Simulation summary

1. Ag2Al2SeS3 (C2), electrons: r²SCAN+SOC thermopower at room temperature for a doping level of 1e+18 cm⁻³ -304 μV/K, thermopower at room temperature for a doping level of 1e+19 cm⁻³ -129 μV/K, thermopower at room temperature for a doping level of 1e+20 cm⁻³ -34 μV/K
2. BeS (P63mc), at 300 K: r2SCAN meta-GGA median heat-carrier MFP 180 nm, median group speed of heat-conducting phonon modes 4.6 km/s, median lifetime of the phonons responsible for heat conduction 40 ps
3. KSmPdO3 (C2/m): r2SCAN meta-GGA (remark: without LO-TO splitting) highest-frequency Γ mode without LO–TO splitting 674 1/cm
4. CsGa3(SeO3)2F6 (P63mc): r2SCAN meta-GGA per-axis rms displacement of Cs atoms from equilibrium at 0 K 0.050 Å, per-axis rms displacement of Ga atoms from equilibrium at 0 K 0.039 Å, per-axis rms displacement of Se atoms from equilibrium at 0 K 0.039 Å, per-axis rms displacement of O atoms from equilibrium at 0 K 0.062 Å, per-axis rms displacement of F atoms from equilibrium at 0 K 0.063 Å
5. SrMgCo(PO4)2 (P-1): r²SCAN+U average Sr vibrational frequency ω_av 129 1/cm, average Mg vibrational frequency ω_av 298 1/cm, average Co vibrational frequency ω_av 208 1/cm, average P vibrational frequency ω_av 641 1/cm, average O vibrational frequency ω_av 508 1/cm
6. KMgBi (P4/nmm), at 300 K: r²SCAN+rVV10 50% thermal conductivity accumulation frequency 36 1/cm, 90% thermal conductivity accumulation frequency 77 1/cm
7. MnFe2F6 (P42/mnm): r²SCAN+U calculated E_gap 2.86 eV
8. double perovskite CaMnTi2O6 (P42mc): r²SCAN+U atomic volume 10.8 Å³/atom